Calculated properties

1. monoclinic NaSrCd2GeBi (P2_1/m, no. 11): r2SCAN meta-GGA E_f -0.5 eV atom⁻¹
2. tetragonal WNi3 (I4/mmm, no. 139): r2SCAN meta-GGA magnetic moment per atom 0.0 μB per atom
3. monoclinic RuPS3 (C2/m, no. 12): r²SCAN+rVV10 bulk modulus B_0 50 GPa
4. trigonal Cr2N(10-10) surface (P-31m, no. 162): r2SCAN meta-GGA work function φ 3.8 eV [measured: Cr2N (P-31m): work function = 3.45 eV (film, ion-plasma coating, glow-discharge cleaned, contact potential difference)]
5. thortveitite-type Cu2As2O7: r²SCAN+U magnetic moment per atom 0.0 μB per atom
6. cubic Co20Al3B6 (Fm-3m, no. 225): DFT (PBEsol) shear modulus 122 GPa, Young's modulus of elasticity 316 GPa
7. orthorhombic CoMnSe3 (Pca2_1, no. 29): r²SCAN+rVV10 average volume per atom 18 Å3/atom
8. orthorhombic CrMn7BeAl3B8 (Pmm2, no. 25): r2SCAN meta-GGA largest atom-resolved magnetic moment 2.46 Bohr magnetons, volume magnetization μ_0M 0.00 T, magnitude of the spin polarization at the Fermi level 0.00 %
9. BaSrRuNbO6 (Fddd), double counting: following, bands: pbesol, kelvin: 600: PBEsol+DMFT at 600 K, paramagnetic DMFT gap in the paramagnetic phase 0.0 eV, m*/m_DFT from DMFT 1.91, Sommerfeld coefficient γ per formula unit from DMFT 15.5 mJ/(mol K²), max. long-lived local moment m_z (DMFT, PM phase) 0.57 Bohr magnetons, maximum DMFT instantaneous local moment √⟨m_z²⟩ 1.39 Bohr magnetons
10. monoclinic La2Ni2Se5 (C2, no. 5): r²SCAN+rVV10 average volume per atom 22 Å3/atom
11. YTaF8 (C2/c): r²SCAN+rVV10 calculated direct gap E_g^dir 5.78 eV
12. monoclinic Ti2O3 (C2/c, no. 15): r²SCAN+U bulk modulus B_0 193 GPa [measured: Ti2O3 (R-3c): bulk modulus = 207.6 GPa (adiabatic)]
13. Ag2RhSiSe5 (Pnma): r²SCAN+rVV10 magnetic moment per atom 0.0 μB per atom
14. orthorhombic HfVO3 (Pnma, no. 62): r²SCAN+U mass per unit volume 8.28 g/cm^3, formation energy ΔE_cp relative to the most competing phases 115 meV/atom
15. monoclinic Cu3O2(BO3) (P2_1/c, no. 14): r²SCAN+U, by a search for non-collinear orders net magnetic moment (non-collinear calculation) 0.00 μB per formula unit
16. RhOSe (Pnma): r²SCAN+rVV10 mass per unit volume 7.20 g/cm^3, formation energy ΔE_cp relative to the most competing phases 64 meV/atom, cohesive energy of the solid 4.49 eV atom⁻¹
17. monoclinic CuHgO2 (C2/m, no. 12): r²SCAN+U+rVV10 m_net per magnetic atom (spins free to rotate) 0.00 Bohr magnetons
18. orthorhombic ZnAuF3 (Pmma, no. 51): r2SCAN meta-GGA calculated direct gap E_g^dir 2.26 eV
19. monoclinic Li2Zn6FeGaO8(CO3)2 (Pc, no. 7): r²SCAN+U shear modulus 34 GPa, Young's modulus of elasticity 94 GPa
20. ScGa2CrSe6 (P21/c): r²SCAN+rVV10 E_f -1.0 eV atom⁻¹
21. orthorhombic CoNi2Ge2 (Pmma, no. 51): r2SCAN meta-GGA average volume per atom 13 Å3/atom
22. monoclinic Ba3MoS6 (P2_1/c, no. 14): r2SCAN meta-GGA magnetic moment per atom 0.0 μB per atom
23. PbY2ZrO6 (R3): r²SCANh calculated energy band gap 4.4 eV
24. monoclinic GaAsO4 (P2_1/c, no. 14): r²SCAN+rVV10 calculated direct gap E_g^dir 1.96 eV